First-principles data

[LAK on r²SCAN geometries] amorphous InGaZnO4 of low density (4.75 g/cm³), In atom (bonded to 5 O; 3.43 Å from the defect) at an O vacancy holding one H (charge -1; as H on metal; the missing O was bonded to 2 In and 1 Ga; nearest metals Ga at 1.6 Å, In at 2.3 Å, Ga at 3.3 Å, In at 3.6 Å and In at 3.7 Å) (remark: such values missed their lab check, which had only other elements; a learned potential made the glass; metals trap two of the electrons, and in HSE06 such forms are almost never as stable as charge +1): ¹¹⁵In nuclear quadrupole coupling constant (C_Q) = 77 MHz